Computed values

With HSE, we obtain for Cr_Sn in rutile SnO2 (charge +1, spin 1/2, about D2h symmetry, nucleus: Sn with 6 O at 2.05 to 2.15 Å, 3.69 Å from the atom with the most spin, mean of 4 alike) (remark: the ground state is unsure; the isotropic part lacks core polarization) a principal ¹¹⁹Sn hyperfine coupling constant of smallest magnitude of -52.0 MHz, an A(¹¹⁹Sn) principal value (middle in magnitude) of -52.3 MHz and a largest-magnitude principal value of the ¹¹⁹Sn hyperfine tensor of -57.4 MHz.